Computed values

r2SCAN+rVV10 gives CH3F adsorbed on bare Cu(111) (coverage 1.14 per nm², intact) a deformation energy of the substrate of 0.01 eV, an adsorbate strain energy (distortion/interaction analysis) of 0.00 eV, an interaction energy (E_int) of the distorted fragments, adsorbate and surface of -0.29 eV, a change in nonlocal dispersion energy on adsorption of -0.16 eV, a ΔZPE of adsorption of 0.02 eV and a top harmonic vibrational wavenumber of the adsorbate of 3130 cm-1. CCSD(T)//ωB97X-D3(BJ) gives the gas-phase dissociative electron attachment e⁻ + ZrCp(NH2) → Zr(NH2) + Cp⁻ (remark: not checked against measurements; a ground state's spin is unsure) a thermochemical reaction threshold ΔE(0 K) of 2.69 eV. HSE06 gives yttrium on the magnesium site (Y_Mg) in periclase (MgO) (lowest formation energy configuration for each q) (remark: not checked against measurements) a relaxation volume ΔV_rel of the +1 charge state, Fermi energy at the valence band edge of 12.5 Å^3, a V_rel (q = +1, E_F = CBM) of 22.9 Å^3, a biaxial strain coefficient of the formation energy ((001) plane, tensile strain positive) in charge state +1, Fermi energy at the valence-band maximum of -178 meV/% and a slope of defect formation energy vs. tensile strain, uniaxial stress along [110], charge +1, Fermi level at the valence band edge of -85 meV/%. RPBE//PBE0-D3(BJ) gives the gas-phase reaction CH3NHCH2CH2N(CH3)CH3 → CH3NHCHCH2 + HN(CH3)2 (remark: not checked against measurements) a reaction enthalpy Δ_rH at T = 298 K of 4.3 kJ mol⁻¹. rev-vdW-DF2//r2SCAN+rVV10 predicts that the ligand transfer F* + AlCl(CH3)2 → Cl* + AlF(CH3)2, which hands Cl to a top La atom (originally bonded to 9 F) on LaF₃(0001) surface (cell area 1.33 nm²) (remark: r2SCAN+rVV10 missed its lab check on barriers; a higher saddle may lie on the way; a lower path may exist; the saddle may be that of another motion) has an E_a from the adsorbed state of 0.47 eV, a transition-state energy relative to the separated reactants of -1.15 eV, a transition-state energy relative to the adsorbed products of 1.00 eV and an effective barrier including desorption, defined as the largest rise from any state to a later state of 1.81 eV. B2GP-PLYP-D3(BJ)//ωB97X-D3(BJ) gives the gas-phase dissociation MoCp2F → MoCpF + Cp (remark: not checked against measurements) a ΔE_diss(0 K) of 3.58 eV. r2SCAN gives an H atom (neighbours Ga at 1.59 Å (which has 3 O), Ga at 1.99 Å (5 O); nearest O at 2.46 and 2.62 Å) at an O vacancy holding one H (charge +1; as H on metal; the missing O was bonded to 3 Ga; nearest metals Ga at 1.8 Å, Ga at 2.0 Å, Ga at 2.1 Å, Ga at 2.8 Å and Ga at 3.4 Å) in a-InGaZnO (In:Ga:Zn = 1:4:1) (remark: such values missed their lab check, which had only other elements; a learned potential made the glass) a nuclear quadrupole coupling constant C_Q of ²H of 0.083 MHz and a quadrupolar asymmetry of 0.19. r2SCAN predicts that a single N-for-O substitution in an amorphous oxide with cation composition In:Ga:Zn = 3:1:2 (O site, first coordination shell in the undefected structure: 3 In at 2.08, 2.09, 2.12 Å) (remark: a learned potential made the glass; not checked against measurements, and a related check on crystals missed; a single hole may be bound too weakly; one site in one model; in a larger cell the conduction band may take its electrons) has a (0/−) acceptor level below the conduction band of -0.04 eV and a (0/−) acceptor level above the valence band of 1.11 eV. ωB97M-V//ωB97X-D3(BJ) predicts that gaseous Zn(OiPr) (name: isopropoxozinc) (remark: the ion is at best metastable) has a change in cation energy upon geometry optimization from the neutral structure of -0.15 eV. r2SCAN+rVV10 predicts that EtSH adsorbed on bare bixbyite Y2O3(111) (molecularly adsorbed at 0.52 per nm²) (remark: at best metastable, as a reacted form is lower in r2SCAN+rVV10) has a shortest adsorbate–surface S–Y distance of 3.07 Å and a largest S-C bond length change upon adsorption of 0.012 Å. PBE0-D3(BJ) on r2SCAN+rVV10 geometries predicts that the reaction Al-N + NH3 → Al-NH2 + H-N of one molecule with one Al-N bond in non-crystalline AlN (one typical reaction site, bond length 1.84 Å, first shell of the attacked Al: 4 N, of the leaving N: 4 Al at 85°, 126° and 129° to the bond) (remark: a learned potential made the glass) has a computed band gap E_g at Γ of the pristine host (no molecule present) of 4.45 eV and a computed cell bandgap at the Γ point with the molecule adjacent, prior to reaction of 4.55 eV. r2SCAN+rVV10 gives the reaction GeH4(g) + H* → GeH3* + H2(g) (exchange with a surface group; the two bonds swap partners) at a surface Si atom on strained Si(001)-2x1:H (−3.0% in-plane, negative for compression) (surface supercell of 2.22 nm²) (remark: not checked against measurements) an adsorption energy before reaction, E(adsorbed) − E(separated) of -0.16 eV, an overall reaction energy, from separated reactants to separated products of -0.29 eV, an E_rxn with the gaseous product still adsorbed, relative to the separated reactants of -0.33 eV and a desorption energy of the gas-phase product of 0.04 eV. detailed balance with unit sticking on r2SCAN+rVV10//rev-vdW-DF2 gives Al(dmap)Cl2 adsorbed on Al-terminated θ-CuAl2(001) (dmap: 1-dimethylamino-2-propoxide) (remark: the same calculation in rev-vdW-DF2 missed its lab check on binding energies) a log10 of the rate constant for desorption in s⁻¹ at 200 °C of -1.4, a log10 of the rate constant for desorption in s⁻¹ at 300 °C of 2.0 and a log10 of the rate constant for desorption in s⁻¹ at 400 °C of 4.3. RPBE//rev-vdW-DF2 gives the elementary step HCOOH* → CHOH* + O* on EtCp-covered Ru(0001) (1.9 EtCp nm⁻²) (A = 1.59 nm²) (remark: any barrier to entering the layer is left out) a transition-state energy referenced to the vapor-phase reactant of 1.31 eV. r2SCAN+rVV10 gives ruthenium cluster (n = 4) on a monolayer WS₂ support (lowest-energy structure found, unreacted with the surface) (remark: this method missed its lab check; rests on an intact structure that is metastable against reacting with the surface) a binding energy relative to separate adsorbed clusters of 2 and 2 atoms (positive if bound) of 3.28 eV. LAK + Landauer transport gives interstitially dissolved F at the Σ3 (112)[11̄0] symmetric tilt grain boundary in CsCl-type NiAl (4.98 at/nm² of solute) (remark: the same calculation in r2SCAN missed its lab check on pure metals' clean boundaries; the solute changed the boundary's structure; may not be converged) an increase in resistance-area product over the clean boundary of 0.806 fΩ m², a RA of 1.11 fΩ m², a mean reflection coefficient for electrons of 53.7 % and a ballistic Landauer conductance per unit area of 0.4834 ×10¹⁵ S/m². ωB97M-V//ωB97X-D3(BJ) gives the gas-phase dissociation Ge(SiMe3)Cl3⁻ → GeCl3 + SiMe3⁻ (remark: not checked against measurements) an E_diss at 0 K of 3.72 eV. r2SCAN+rVV10 gives a 6-atom Fe cluster on graphene (lowest heaped or upright form) a shortest Fe-Fe distance in the cluster of 2.33 Å, a minimum distance to surface C atoms of 2.19 Å, a net atomic charge summed over the cluster, Bader method of 0.99 e, a Σm_Hirshfeld over the cluster atoms (spin only) of 18.6 Bohr magnetons and a metal–support adhesion energy of the whole cluster, with the free cluster held in its adsorbed shape (positive if bound) of 1.34 eV. ωB97M-V//ωB97X-D3(BJ) predicts that the gas-phase dissociation ZnEt2(SMe2)⁺ → ZnEt(SMe2)⁺ + C2H5 (remark: not checked against measurements) has an E_diss at 0 K of 0.61 eV. rev-vdW-DF2 on r2SCAN+rVV10 geometries gives the reaction B-O + NH3 → B-NH2 + H-O of one molecule with one B-O bond in Si₃₀B₈O₇₂ glass (a borosilicate with cation ratio B:Si = 4:15) (for one 1.37 Å B–O bond chosen for a low-energy transition state, attacked B bonded to 3 O, leaving O bonded to 1 B and 1 Si with a bond angle of 124°) (remark: barely checked against measurements; the glass is a bond-switching model; probably about 0.2 eV too low, to judge by coupled cluster on molecules) a transition-state energy relative to the gas-phase molecule and pristine glass of 0.33 eV and an E_TS − E(lowest state of the molecule beside the bond) of 1.30 eV. rev-vdW-DF2//r2SCAN+rVV10 gives the reaction SiH3CH3(g) → SiH2CH3* + H* (dissociative adsorption) at the two atoms of one dimer (bare Ge and bare Ge) on clean Si₀.₅Ge₀.₅(001)-(2×1) strained to Si (−2.0%) (surface supercell of 2.36 nm²) (remark: not checked against measurements; one random arrangement of the alloy) an adsorption energy before reaction, E(adsorbed) − E(separated) of -0.43 eV and an E_rxn (product vs. separated reactants) of -1.25 eV. rev-vdW-DF2 gives substitutional Sn at a site 3.7 Å below the Rh(100) surface a height h of Sn above the top atoms of the bare surface of -3.71 Å, a Sn displacement from the ideal lattice site of 0.02 Å, a nearest-neighbor Sn–Rh distance of 2.74 Å, a Sn Bader charge of 0.82 e and a maximum host-atom displacement of 0.09 Å. HSE06 on r2SCAN geometries predicts that an In atom (bonded to 5 O; 3.31 Å from the defect) at an O vacancy holding two H (charge +2; as one H on metal and a hydroxyl; the missing O was bonded to 2 In, 1 Ga and 1 Zn; nearest metals Ga at 1.7 Å, In at 2.2 Å, Zn at 2.6 Å, In at 2.7 Å and Ga at 3.7 Å) in a-InGaZnO (In:Ga:Zn = 1:3:2) (remark: such values missed their lab check, which had only other elements; a learned potential made the glass; the sign means little, as η is near 1) has a C_Q(¹¹⁵In) of 216 MHz. one-shot HSE06 on r2SCAN+rVV10 orbitals and geometries gives a free-standing (100) slab of tetragonal (P42/nmc) Hf₀.₅Zr₀.₅O₂ with 8 cation layers (3.6 x 3.6 x 5.2 Å reference cell for hkl, interleaved Hf and Zr planes, top and bottom surfaces each with 2 H₂O adsorbed per 37 Å² cell) (remark: not checked against measurements) a formation energy relative to monoclinic P21/c bulk and gas-phase H₂O at 0 K of 163.1 meV per cation and a relative energy of the parent bulk polymorph, referenced to bulk monoclinic P21/c of 125.5 meV per cation. RPBE//r2SCAN+rVV10 predicts that the reaction 2 N (adatoms) → N2(g) (desorption of a group V dimer) at two adatoms in neighbouring hollows (bare N and bare N) on clean GaN(0001) with N adatoms (not counting the cost of moving one adatom there from the 2×2 pattern, 1.05 nm² cell) (remark: not checked against measurements) has a reaction energy ΔE_r to the isolated products of -0.81 eV. rev-vdW-DF2 gives Al(CH₃CH(CH₂)CH₃)Cl₂ adsorbed at the (100) face of RuAl with Al termination (remark: this method missed its lab check) an adsorption energy E_ads (negative = bound) of -2.35 eV and a ΔE_f [Al(s), CH₄(g), HCl(g), H₂(g) reference] of -1.97 eV. r2SCAN predicts that a Zn atom (bonded to 4 O; 3.39 Å from the defect) at an O vacancy holding one H (charge +1; as H on metal; the missing O was bonded to 2 In, 1 Ga and 1 Zn; nearest metals In at 2.1 Å, Ga at 2.1 Å, In at 2.2 Å, Zn at 2.4 Å and Zn at 3.4 Å) in a-InGaZnO (In:Ga:Zn = 4:1:1) (remark: such values missed their lab check; a learned potential made the glass) has a C_Q (e²qQ/h) of ⁶⁷Zn of 23.9 MHz and a quadrupolar asymmetry of 0.80. PBEsol gives the jump of one host Ru atom into a neighboring Ru vacancy in Ru2Al3 (space group I4/mmm) (3.02 Å jump with fractional vector 0, 0, -0.21) (remark: not checked against measurements) an activation barrier for the jump of 2.12 eV. HISS predicts that oxygen vacancy in amorphous indium–gallium oxide (In:Ga atomic ratio 1:2) (structure 3, 180 atoms per cell) (remark: a learned potential made the glass; not checked against measurements; the highest saddle's energy is only estimated) has an activation energy for long-range migration out of the deepest trap site, charge +2 of 1.10 eV. scalar-relativistic Hartree-Fock predicts that a two-atom system of uncharged H and Rb in free space (head-on approach along the lowest potential curve found, at the stated c.m. energy) (remark: not checked against measurements) has a r_min at 1000 eV of 0.1751 Å and a r_min at 3000 eV of 0.0918 Å. r2SCAN gives an O atom (bonded to 3 In; 2.75 Å from the defect) at an O vacancy holding one H (charge -1; as H on metal; the missing O was bonded to 3 In; nearest metals In at 1.4 Å, In at 1.9 Å, In at 2.3 Å, In at 3.1 Å and In at 3.8 Å) in amorphous In₂O₃ (a-In₂O₃) (remark: such values missed their lab check; a learned potential made the glass; metals trap two of the electrons, and in HSE06 such forms are almost never as stable as charge +1) an oxygen-17 quadrupolar coupling C_Q of 4.27 MHz and a quadrupolar asymmetry of 0.37. r2SCAN-D4/SMD//B3LYP-D4 gives the aqueous cleavage of the Si-O bond of SiF2-O in the ring SiF2O(SiH2O)2 (a cluster model of strained SiO2) by water (in neat water with 3 additional explicit waters, associative route) (remark: this method missed its lab check; the change with temperature is unreliable) a log10 of the pseudo-first-order Eyring rate constant per bond in s⁻¹ at 80 °C in pure water of 6.3 and a log10 of the pseudo-first-order Eyring rate constant per bond in s⁻¹ at 160 °C in pure water of 6.1.